## Ba3 O5 P2 Sc2 Zn2 [I4/mmm]
DFT (r2SCAN) results
magnetic moment: 0.00 μB per atom

## Mn4 N3 [C2/c]
DFT (r2SCAN) results
magnetic moment: 0.00 μB per atom

## As2 Hf1 Sr1 [R-3m]
DFT (r2SCAN) results
magnetic moment: 0.00 μB per atom

## K2 Li1 O9 Ta3 [Cmmm]
DFT (r2SCAN) results
magnetic moment: 0.00 μB per atom